Simulation summary

Calculations on gaseous SiH2(OH)2⁺ (doublet, cation of: dihydroxysilane) with ωB97X-D3(BJ) yield a Hirshfeld charge on Si of 0.70 e, a stockholder (Hirshfeld) charge on each H atom attached solely to the central Si of 0.12 e, a q_Hirshfeld per OH ligand of 0.03 e, a Hirshfeld spin population ρ_spin(Si) of 0.23, a Hirshfeld ρ_s per terminal H at the central Si of 0.3 and a spin population on each coordinated hydroxide from Hirshfeld analysis of 0.08.
Calculations on (cyclopentadienyl)tris(dimethylamido)hafnium adsorbed on a full inhibitor layer of butanethiol (bound by BuSH → C4H9* + S* + ½ H2; 2.7 per nm²), less one molecule per cell, on clean tungsten (110) surface (1.48 nm² supercell, gas pressure 10 Pa) with transition-state theory on rev-vdW-DF2//r2SCAN+rVV10 (remark: not checked against measurements; with estimated vibrations) yield a log10 of the equilibrium site occupancy (fraction of sites) by the intact molecule at 250 °C, neglecting reactions of -8.4.
With r2SCAN + T-matrix and Boltzmann transport, we obtain for Zn on Al's site in AlSb [F-43m] (charge -1, no free-carrier scattering, 1e20 defects/cm³) (remark: this method missed its lab check on dopants that give free carriers; the defect's scattering is probably a little low) a thermal conductivity (lattice part, 200 K) of 57.1 W m⁻¹ K⁻¹, a thermal conductivity (lattice part, 400 K) of 30.4 W m⁻¹ K⁻¹ and a thermal conductivity (lattice part, 600 K) of 20.1 W m⁻¹ K⁻¹.
Calculations on TiO2 in the rutile structure with Nd on 1 of the Ti sites and H on 1 of the interstitial sites in 8 formula units (lowest-energy configuration found, relaxed to zero stress, space group P1, parent rutile axes with a ≤ b) with PBEsol (remark: not checked against measurements; the rutile cell is partly reconstructed; the cell is polar, so this may be a frozen ferroelectric's response; undoped rutile TiO2 comes out much too soft; includes local shifts around the defects) yield a formal-charge ionic polarization of 24.5 μC/cm2.
With vdW-DF2, we obtain for BI3 adsorbed on the bare (111) facet of Cu (coverage 1.14 per nm², reacted: split into BI (on Cu) and 2 × I (on Cu), 2 B-I bonds opened) (remark: the same calculation in r2SCAN+rVV10 missed its lab check; other products may be lower) an adsorption energy with surface reaction, referenced to the gas-phase molecule (exothermic negative) of -1.89 eV.
Calculations on O_i in an m-ZrO2(010) stack between TiN(001) electrodes with 5.5 O/nm² in excess (host: monoclinic ZrO2, distance from electrode surface plane: 8.1 Å at interface 1, defects per unit area: 9.2×10¹³ cm⁻²) with HSE06 (remark: one site in one model) yield a stable charge state for E_F at the electrode Fermi level of -2 e, a Bader electron transfer from the defect to the electrode of -0.72, a shortest bond length of the O atom, to Zr of 2.04 Å and a Bader effective charge of the O atom (negative = electrons gained) of -1.31 e.
With r2SCAN+rVV10//rev-vdW-DF2, we obtain for chd adsorbed on Si-terminated TiSi(210) (axes b < c < a) (chd: 1,3-cyclohexadiene) (remark: the same calculation in rev-vdW-DF2 missed its lab check) a binding energy to the surface (negative if bound) of -1.26 eV and an E_form using CH4 gas and H2 gas as references of 6.14 eV.
With B3LYP-D4/C-PCM, we obtain for the first transition state in the aqueous cleavage of the Nb-N bond of NbO(OH)2-NHNbO(OH)2 (a cluster model of the oxidised surface of a nitride of Nb) by HF (3 further explicit waters, etchant at 1 mol/L, a path on which the metal first binds the new group; at this point: Nb-F forms and H transfer) (remark: the vibrations don't confirm a saddle) an interatomic distance r(Nb-N) for the bond to the departing group of 2.229 Å, a d(Nb–F) of the forming bond of 3.219 Å and an attack angle relative to the bond to the leaving group of 80 degrees.
With ωB97M-V with measured sublimation enthalpies, we obtain for the reaction 1/2 [RhCl(CO)2]2(g) + HCHO(g) → Rh(s) + 3 CO(g) + 1/2 H2(g) + HCl(g) (remark: this method missed its lab check) a ΔH_r at 298 K of 0.55 eV.
Calculations on a C atom (bonded to 2 H, C and Ru, and to Ru of the surface) of intact adsorbed (2,4-dimethylpentadienyl)(ethylcyclopentadienyl)ruthenium on Ru(0001)-p(2×2)-O (θ = 1/4, hcp sites) (θ = 0.99 nm⁻²) with r2SCAN ΔSCF on r2SCAN+rVV10 geometries (remark: not checked against measurements) yield a core-level C 1s binding-energy shift (relative to C bonded to 2 H, C and Ru in gaseous Ru(EtCp)(dmpd), after adding the adsorbate-free surface's work function) of 0.22 eV, an initial-state part of the C 1s shift (relative to C bonded to 2 H, C and Ru in gaseous Ru(EtCp)(dmpd), after adding the adsorbate-free surface's work function) of 2.21 eV and a final-state (screening) part of the C 1s shift (relative to C bonded to 2 H, C and Ru in gaseous Ru(EtCp)(dmpd), after adding the adsorbate-free surface's work function) of -1.99 eV.
With transition-state theory on r2SCAN+rVV10, we obtain for the reaction Hf(NMe2)4 → HfC8H24N4(H)* (in which the surface's O-H bond parts, with what it took from the surface in brackets; Hf(NMe2)4 = tetrakis(dimethylamido)hafnium) at a full inhibitor layer of benzenethiol (bound by PhSH + OH* → C6H5S* + H2O; 4.2 per nm²) on amorphous HfO2 with 6.7 OH per nm² (1.19 nm² cell, gas at 10 Pa) (remark: not checked against measurements; a product has no bond to the surface, and might desorb; an unconfirmed saddle; one patch of a glass that a learned potential made; other bonds change too; the product can fall back, so it assumes a further step that takes 1 s; with estimated vibrations) a log10(net TOF / s⁻¹) at 150 °C, without competing reactions of -25.2, a log10(net TOF / s⁻¹) at 250 °C, without competing reactions of -21.5 and a log10(net TOF / s⁻¹) at 350 °C, without competing reactions of -20.8.
With B2GP-PLYP-D3(BJ)//ωB97X-D3(BJ), we obtain for the gas-phase dissociative ionization e⁻ + HiPr-fmd → CH3CHNHCHNCH(CH3)2 + CH3⁺ + 2 e⁻ (parent molecule: N,N'-diisopropylformamidine) (remark: this method's mean absolute error is over its lab check's limit) a thermodynamic energy threshold E_thr at 0 K of 13.16 eV.
Calculations on dissociation of adsorbed cyclo[CH2CH2CH2CHCH] into cyclo[CH2CH2CHCHCH]* and H* on Al/Rh-terminated RhAl(110) with r2SCAN+rVV10//rev-vdW-DF2 (remark: not checked against measurements) yield a reaction energy at infinite separation of the adsorbed species of 0.11 eV.
Calculations on an O atom (bonded to 3 In and 1 Ga at 1.98 to 2.24 Å) in InGaZnO4 in the amorphous phase (melt-quench model no. 5, without defects) with LAK on r2SCAN geometries (remark: such values missed their lab check; a learned potential made the glass) yield a ¹⁷O quadrupolar coupling constant C_Q of 1.97 MHz.
With rev-vdW-DF2//r2SCAN+rVV10, we obtain for the removal of one surface atom as H2O(g) on rearranged OH-terminated amorphous SiO2 after adsorption of 0.7 HF/nm² (1.45 nm² supercell) (remark: not checked against measurements; a rebuilt layer, which a real surface needn't reach; an upper bound; one patch of a glass that a learned potential made) a ΔE_rem (minimum over sites found, any ligands supplied by the surface) of 0.95 eV.
Calculations on one impact of a neutral 25 eV Ar atom on clean Si(100)-p(2×2) (buckled dimers) + 13.5 F/nm² (incident along the normal, aimed at a point 0.1 Å from the highest Si atom, on a line that passes 1.30 Å from F 0.8 Å above the top and 1.50 Å from F 0.6 Å above the top, slab at 0 K, depths below the host's highest atom, negative above it) with r2SCAN molecular dynamics (remark: one trajectory, not a mean) yield an E_k(projectile) at t = 1.2 fs of 25.03 eV, an E_k(projectile) at t = 7.1 fs of 24.86 eV, an E_k(projectile) at t = 13.1 fs of 23.13 eV, an E_k(projectile) at t = 19.6 fs of 15.39 eV, an E_k(projectile) at t = 24.7 fs of 5.39 eV and an E_k(projectile) at t = 36.4 fs of 0.89 eV.
With ωB97M-V//ωB97X-D3(BJ), we obtain for the gas-phase abstraction Ru(dmbd)(CO)3 + CH3 → Ru(CH3C(CH2)C(CH2)CH2)(CO)3 + CH4 (dmbd: 2,3-dimethylbutadiene) (remark: this method missed its lab check on activation energies) an activation enthalpy ΔH‡ at 298 K for the doublet pathway from isolated reactants of 43.3 kJ/mol.
With PBEsol + Landauer transport, we obtain for the (22-43)[1-100] symmetric tilt grain boundary of hcp Os (remark: the same calculation in r2SCAN missed its lab check) an ASR (area-specific resistance) of 0.821 fΩ m², an average probability of electron reflection of 52.3 % and a Landauer–Büttiker conductance per unit area of 0.6368 ×10¹⁵ S/m².
Calculations on wurtzite AlN alloyed with Gd at 8.33% of the cation sites ((0001) film biaxially strained by 0%, one Al44Gd4N48 SQS, P reversal in 48 f.u., lowest path found, path unconstrained) with HSE06 on r2SCAN+rVV10 geometries (remark: 4f levels left out) yield a calculated band-gap energy (at the transition state) of 4.39 eV.
Calculations on an O atom (bonded to 2 In and 1 Ga; to 3 In and 1 Ga without the defect; 2.35 Å from the defect) at an O vacancy (charge +2; the missing O was bonded to 3 In and 1 Ga; nearest metals Ga at 2.0 Å, In at 2.3 Å, In at 2.5 Å, In at 2.7 Å and In at 3.3 Å) in a-InGaO (In:Ga = 1:1) with r2SCAN (remark: not checked against measurements; a learned potential made the glass; without the cell's charged background, about 0.2 eV higher per unit of positive charge; with the core hole its sign may differ) yield an initial-state O 1s core-level binding energy shift relative to the O average in the defect-free film of -0.38 eV and an initial-state ΔBE(O 1s) vs. the same atom without the defect of -0.19 eV.
With r2SCAN+rVV10, we obtain for the reaction O-H* + AlH3(NEtMe2) → O-AlH2(NEtMe2)* + H2 (first ligand exchange) on hydroxylated α-Al2O3(0001) with 15.3 bridging OH/nm² (1.37 nm² supercell) (remark: this method missed its lab check on barriers) an energy barrier measured from the adsorbed state of 0.66 eV, a ΔE‡ measured from the infinitely separated reactants of -0.47 eV and an E_a,rev (from adsorbed products) of 0.93 eV.
Calculations on heavily B-doped Si3Ge (P-4m2) with 2.08% substitution on the Ge sublattice (2.5×10²⁰ cm⁻³) (ordered alloy phase, periodic dopants in the neutral charge state, undoped r2SCAN lattice vectors, spin-orbit effects omitted) with LAK on r2SCAN geometries (remark: not checked against measurements) yield a number of free holes contributed by each dopant atom of 1.
Calculations on the reaction Si-H + CH3OH → Si-OCH3 + H2 of one molecule with one Si-H bond in amorphous Si36N22C28H54 (SiCN:H, [H] = 39 at.%) (at one 1.49 Å bond picked for a low product, with the attacked Si bonded to 1 H, 1 N and 2 C, and the leaving H to 1 Si) with r2SCAN+rVV10 (remark: barely checked against measurements; the glass is a bond-switching model; probably about 0.2 eV too low, to judge by coupled cluster on molecules) yield an E(TS) − E(free molecule) − E(empty glass) of 1.15 eV and a ΔE‡ relative to the molecule's lowest minimum beside the bond of 1.75 eV.
Calculations on Er at the Si position in 3C-SiC (q = -1, without phonon-carrier scattering) with PBEsol (partly with r2SCAN force constants) + T-matrix and Boltzmann transport (remark: the same calculation in r2SCAN missed its lab check on dopants that give free carriers; the defect's scattering is probably a little low; from a small supercell, whose images affect the defect strongly) yield a lattice thermal conductivity κ_L (300 K, 1e17 defects/cm³) of 478 W m⁻¹ K⁻¹, a lattice thermal conductivity κ_L (300 K, 1e18 defects/cm³) of 452 W m⁻¹ K⁻¹, a lattice thermal conductivity κ_l (300 K, 1e19 defects/cm³) of 347 W m⁻¹ K⁻¹ and a k_ph (300 K, defect conc. 1e20 cm⁻³) of 157 W m⁻¹ K⁻¹.